{"formula": "Si(110) with a monolayer of H (one on each outermost Si atom)", "case": "etch step (*Si)(*SiH)2SiH + Br2(g) → (*SiH)2SiHBr + *SiBr (Br2 breaking the Si-Si back bond), in-plane cell area of 1.25 nm²", "xc": "HSE06-D3(BJ)//r2SCAN+rVV10", "remark": "its k-points omit Γ, so the gap may be too wide", "theoretical electronic gap of the starting thin slab model, counting surface states [eV]": 2.51, "slab HOMO energy vs. vacuum before the reaction step [eV]": -5.54, "E_LUMO − E_vac of the slab before reaction [eV]": -3.03, "theoretical electronic gap of the thin product slab (surface states included, no gas-phase products present) [eV]": 2.53, "E_HOMO of the reacted slab (E_vac = 0, any gas product removed) [eV]": -5.96, "lowest unoccupied eigenvalue of the reacted slab, referenced to the vacuum level, with no gas-phase products present [eV]": -3.43}
{"formula": "AlH₂Cl adsorbed on the ZrAl₃(110) surface, D0₂₃ structure, Al-terminated", "xc": "detailed balance with unit sticking on rev-vdW-DF2", "remark": "this method missed its lab check on binding energies", "log10 of the thermal desorption rate constant k_des in s⁻¹ at 200 °C": -5.1, "log10 of the thermal desorption rate constant k_des in s⁻¹ at 300 °C": -1.3, "log10 of the thermal desorption rate constant k_des in s⁻¹ at 400 °C": 1.4}
{"formula": "pristine β-Ga₂O₃(010)", "case": "surface Ga atom (bonded to 3 O, and to O of the adsorbate; 0.2 Å below the adsorbate-free surface's top heavy atom) beside reacted MoO2Cl2 (split into ClMoO2 (on Ga and O) and Cl (on Ga)), surface concentration Γ = 0.73 nm⁻²", "xc": "r2SCAN on r2SCAN+rVV10 geometries", "remark": "the surface is metastable, as it has a lower form; other products may be lower", "ground-state Bader charge of Ga [e]": 1.88, "q_Bader(Ga) with the core hole (hole charge included) [e]": 2.27}
{"formula": "a shorted capacitor of wurtzite AlN (0001) between Ti-ended TiN(111) electrodes", "case": "8 cation planes thick, rock-salt TiN strained to fit the film, abrupt single-domain model, with 1/3 N added for each outermost cation at its top interface, polarized toward the top interface, planes counted from the interface that the polarization points away from", "xc": "r2SCAN+rVV10", "remark": "not checked against measurements", "mean cation Bader charge q_Bader in cation plane 7 [e]": 2.40, "mean cation Bader charge q_Bader in cation plane 8 [e]": 1.86}
{"formula": "non-crystalline In–Ga–Zn oxide with [In]:[Ga]:[Zn] = 2:3:1", "case": "O atom (bonded to 1 In, 1 Ga and 1 Zn; 2.73 Å from the defect) at an O vacancy (charge 0; the missing O was bonded to 3 In; nearest metals In at 1.4 Å, In at 2.1 Å, In at 2.2 Å, Ga at 3.1 Å and Zn at 3.3 Å)", "xc": "LAK on r2SCAN geometries", "remark": "such values missed their lab check; a learned potential made the glass", "NQCC C_Q for ¹⁷O [MHz]": 4.89}
{"formula": "a-In-Ga-O (cation ratio In:Ga = 3:1)", "case": "O atom (bonded to 3 In; 2.81 Å from the defect) at interstitial H (charge +1; as a hydroxyl; nearest metals Ga at 2.4 Å, In at 2.6 Å, In at 2.7 Å, In at 2.9 Å and In at 3.1 Å)", "xc": "HSE06 on r2SCAN geometries", "remark": "such values missed their lab check; a learned potential made the glass", "NQCC C_Q for ¹⁷O [MHz]": 5.17}
{"formula": "oxygen vacancy near the a-La₂O₃/a-SiO₂ interface", "case": "within a-La₂O₃, 2.2 Å beyond interface 2, first shell of 4 La", "xc": "HSE06 hybrid DFT", "remark": "one site in one model; the glass itself may hold the carrier; a nearby site is lower; a lower state of another sort isn't counted; this method missed its lab check", "E_t − E_v (+1/0), a-La₂O₃ [eV]": 3.94, "(+1/0) charge transition level below the CBM of amorphous La₂O₃ [eV]": 0.79, "E_t − E_v (+1/0), a-SiO₂ [eV]": 6.06, "(+1/0) charge transition level below the CBM of amorphous SiO₂ [eV]": 1.41}
{"formula": "clean (111) surface of copper", "case": "C atom (in a molecule with no bond to the surface; bonded to 3 H and C; one of 3 alike) of intact adsorbed NEt3, surface concentration Γ = 1.14 nm⁻²", "xc": "r2SCAN on r2SCAN+rVV10 geometries", "remark": "the hole is probably overscreened in this small cell; a charge-transfer final state, so the main line may lie higher", "q_Bader(C) with the core hole (hole charge included) [e]": -1.12, "Bader electron gain ΔN of the adsorbate in response to core ionization (overestimates the transferred charge)": 0.40}
{"formula": "wurtzite GaN", "sg": "P6₃mc", "case": "Ca(Ga)–Beᵢ complex, charge +1, C1 but nearly Cs symmetry, local vibrational mode: the 4th highest of 9 found about its light atoms, in a phonon gap", "xc": "r2SCAN meta-GGA", "remark": "further local modes may be missing", "fraction of the mode's kinetic energy on a Ga atom 2.20 Å from the defect's Be atom": 0.03, "fraction of the mode's kinetic energy on one N atom 1.59 Å from the defect Be atom": 0.03}
{"formula": "Hf substituting for one Si atom 5.4 Å below the Si-terminated (021) surface of TiSi₂ in the C49 structure", "case": "a shortest, c intermediate, b longest axis", "xc": "r2SCAN+rVV10 on rescaled rev-vdW-DF2 geometries", "remark": "the same calculation in rev-vdW-DF2 missed its lab check on pure metals; the real surface would probably be partly covered by its own adatoms", "reaction energy ΔE for host + Hf(s) → Hf-substituted host + Si(s) [eV]": 1.28}
{"formula": "Cl-covered AlN(101̄0) at a coverage of 8.6 Cl atoms/nm², starting from the clean surface", "case": "removal of one surface atom as AlCl3(g), cell area 0.93 nm²", "xc": "RPBE//r2SCAN+rVV10", "remark": "not checked against measurements; a rebuilt layer, which a real surface needn't reach; an upper bound", "ΔE_rem (minimum over sites found, any ligands supplied by the surface) [eV]": 1.15}
{"formula": "Si₃Ti₅", "sg": "P6₃/mcm", "case": "Zr(Si) center, chemical-potential range limited by precipitation of the pure elements or by vacancies forming spontaneously, without other compounds as competing phases", "xc": "r2SCAN meta-GGA", "remark": "not checked against measurements", "dissolution energy of Zr from bulk Zr (Ti-rich) [eV]": 2.09, "dissolution energy of Zr from bulk Zr (Si-rich) [eV]": 4.26}
{"formula": "additional magnesium atom in the amorphous HfO₂ matrix", "case": "for q = +2, averaged over cells with only the lowest-energy site of each counted", "xc": "r2SCAN meta-GGA", "remark": "a learned potential made the glass", "Bader partial charge of magnesium [e]": 1.75, "total magnetic moment [Bohr magnetons]": 0.0}
{"formula": "anatase TiO2", "sg": "I41/amd", "case": "Co on Ti's site, net spin 3 μB at charge +2 and 2 μB at charge +1, in a metastable form at charge +1", "xc": "HSE06 hybrid DFT", "remark": "the same atoms are lower as another defect; the spin is unsure; the host also self-traps holes; such energies were too low in their lab check", "classical (Franck-Condon) emission energy for radiative hole capture at charge +1 [eV]": 0.14, "vertical absorption energy for exciting a valence band electron to the defect at charge +2 [eV]": 1.68}
{"formula": "FE PbTiO₃ (tetragonal, P4mm, (001) orientation) between the Ni-terminated faces of two NiAl(001) electrodes shorted together", "case": "film of 16 cation layers, bottom termination TiO₂, top termination PbO, CsCl-structure NiAl electrodes matched to the film lattice, ideal abrupt interfaces, single-domain, P directed away from the bottom interface, planes numbered from the bottom interface", "xc": "r2SCAN+rVV10", "remark": "not checked against measurements", "DOS at the Fermi level in cation layer 1 [per eV per cation]": 0.029, "DOS at the Fermi level in cation layer 2 [per eV per cation]": 0.0024, "DOS at the Fermi level in cation layer 3 [per eV per cation]": 0.00094, "DOS at the Fermi level in cation layer 4 [per eV per cation]": 6e-05, "DOS at the Fermi level in cation layer 5 [per eV per cation]": 1.3e-05, "DOS at the Fermi level in cation layer 6 [per eV per cation]": 1.9e-06}
{"formula": "Si2N2O", "sg": "Cmc21", "case": "C on N's site next to O on N's site, charge +1, spin 1/2, about C1 symmetry, nucleus: Si with 1 O at 1.62 Å, 2 N at 1.71 to 1.73 Å and 1 C at 1.82 Å, 1.82 Å from the atom with the most spin", "xc": "PBEsol on HSE06 geometries", "net unpaired spin inside the atomic Voronoi polyhedron [electrons]": 0.014}